- molybdenum oxide Mo3O [P-31c, No. 163], at 3 GPa: PBEsol change in volume -1.087 %
- zinc tin oxide ZnSnO2 [P4/nmm, No. 129], at 4 GPa: rev-vdW-DF2 change in volume -5.935 %
- La4N2O3 [P-6m2, No. 187], at 4.5 GPa: PBE change in volume -3.877 %
- ordered Mg0.4Zn0.6O [R3m, No. 160], at 2 GPa: PBE change in volume -1.555 %
- PbCdSeTe [R3m, No. 160], at 6 GPa: PBE change in volume -9.501 %
- gallium nitride GaN [P63/mmc, No. 194], at 3 GPa: rVV10 change in volume -8.323 %
- alpha-Cr2O3, at 10 GPa: PBE change in volume -4.307 %
- barium aluminum tin oxide BaAl2SnO6 [R32, No. 155], at 2.5 GPa: PBEsol change in volume -1.533 %
- lithium magnesium manganese oxide LiMg2Mn3O8 [R3m, No. 160], at 10 GPa: PBEsol change in volume -5.574 %
- Ta2Nb2CN3 [I4/mmm], at 7.5 GPa: r2SCAN change in volume -2.152 %
- thallium bismuth selenide TlBiSe2 [R-3m, No. 166], at 1.5 GPa: r2SCAN change in volume -3.409 %
- PbHgSeTe [R3m, No. 160], at 1 GPa: r2SCAN change in volume -5.349 %
- RbNaO [P4/nmm], at 3 GPa: PBEsol change in volume -12.11 %
- scandium niobium oxide ScNbO4 [P-4m2, No. 115], at 4 GPa: PBE change in volume -2.345 %
- hcp Y [P63/mmc], at 2 GPa: PBE change in volume -4.481 %
- Sb2STe2 [R3m, No. 160], at 1.5 GPa: PBE+D3(BJ) change in volume -3.136 %
- yttrium ruthenium silicide YRu2Si2 [I4/mmm, No. 139], at 4 GPa: PBEsol change in volume -2.300 %
- BaMnPAs [I4/mmm, No. 139], at 2 GPa: PBEsol change in volume -3.294 %
- MgZnO2 [P3m1], at 10 GPa: PBE change in volume -6.849 %
- Cu3O2Se [P-6m2, No. 187], at 2.5 GPa: PBEsol change in volume -2.138 %
- hexagonal Ni2In [P63/mmc, No. 194], at 2 GPa: PBE change in volume -1.416 %
- MnGeO3 [R3c, No. 161], at 2.5 GPa: r2SCAN (remark: not the ground state) change in volume -1.192 %
- MoSnS2Te2 [P-6m2], at 3 GPa: rev-vdW-DF2 change in volume -5.913 %
- BaCaTiNbO6 [P4mm, No. 99], at 5 GPa: PBE change in volume -2.828 %
- indium nitride InN, at 1.5 GPa: PBEsol change in volume -1.065 %
- intermetallic NaYBi6 [P4/mmm, No. 123], at 6 GPa: PBEsol change in volume -8.833 %
- molybdenum cobalt nickel phosphide Mo2CoNiP2 [P-62m, No. 189], at 1.5 GPa: PBE change in volume -0.600 %
- indium fluoride InF3 [R-3c, No. 167], at 12 GPa: r2SCAN change in volume -17.72 %
- NbTaCSi [R3m, No. 160], at 2.5 GPa: r2SCAN change in volume -1.207 %
- GeBi2S2Te2 [I-4m2, No. 119], at 8 GPa: r2SCAN change in volume -11.55 %
- intermetallic Mn3CoCu2Al6 [P4/mmm, No. 123], at 20 GPa: PBEsol change in volume -10.40 %
- scandium niobium arsenide ScNbAs2 [P-6m2, No. 187], at 7.5 GPa: PBEsol change in volume -5.264 %